crystal, case, theory, remark, result
H₂SO₄ attack on a Si(OSiH₃)₂(OH)-OSiH₃ cluster representing SiO₂ with Si–O bond rupture in aqueous medium, "microsolvated by 3 additional H2O, c(preassociated etchant) = 1 mol/L, associative path", ωB97M-V/SMD//B3LYP-D4, "this method missed its lab check; in ωB97M-V/SMD it lies below a neighboring minimum, so is no barrier from that side", Gibbs free energy change ΔG on going from the separated reactants to the second TS (Si–O scission) at 25 °C 66.9 kJ/mol
the aqueous cleavage of the Si-H bond of Si(GeH3)(SiH3)(OH)-H (a cluster model of SiGe) by F⁻, "3 further explicit waters, etchant at 1 mol/L, associative path", ωB97M-V/C-PCM//B3LYP-D4, "this method missed its lab check; no saddle was found, so a constrained structure stands in for it", Gibbs free energy change ΔG on going from the separated reactants to the second TS (Si–H scission) at 25 °C 73.5 kJ/mol
the aqueous cleavage of the Si-N bond of Si(NHSiH3)2F-NHSiH3 (a cluster model of silicon nitride) by HF with acetic acid, "3 further explicit waters, etchant at 1 mol/L, its parts already together, associative path", r²SCAN-D4/SMD//B3LYP-D4, "this method missed its lab check; in ωB97M-V/SMD it lies below a neighboring minimum, so is no barrier from that side", Gibbs free energy of the second transition state (H transfer) relative to the separated reactants at 25 °C 8.1 kJ/mol
aqueous-phase acidic hydrolysis of the silicon–nitrogen bond by H₃O⁺ in silicon nitride modeled as the Si(NH₂)(OH)₂-NHSiH₃ cluster, "3 extra explicit H2O, [etchant] = 1 M, associative pathway", LC-ωPBE-D3(BJ)/SMD//B3LYP-D4, "this method missed its lab check; in ωB97M-V/SMD it lies below a neighboring minimum, so is no barrier from that side", Gibbs free energy of the second transition state (H transfer) relative to the separated reactants at 25 °C -8.5 kJ/mol